Computed values

| crystal | space group | case | functional | remark | result |
|---|---|---|---|---|---|
| ZnTaO₃F | P1̄, triclinic | Cl at the O position, site 2i at 0.21 0.38 0.9 | HSE | - | (0/+) charge transition level above the VBM 4.88 eV; (0/+) charge transition level below the CBM 1.10 eV |
| Ag₂BiSbSe₄ | Imma, orthorhombic | missing Se atom, site 8h at 0 0.0 0.25 | r2SCAN with HSE06 band edges | further charges may be stable | (0/2+) charge transition level above the VBM 0.13 eV; (0/2+) charge transition level below the CBM 0.53 eV |
| CaMg₂As₂ | P3̄m1, trigonal | Co at the Mg position | r2SCAN with HSE06 band edges | - | (-/0) charge transition level above the VBM 1.17 eV; (-/0) charge transition level below the CBM 0.74 eV |
| high-BaSi₂O₅ | - | native O interstitial | DD-RSH-CAM | - | (2-/-) charge transition level above the VBM 5.24 eV; (2-/-) charge transition level below the CBM 3.88 eV |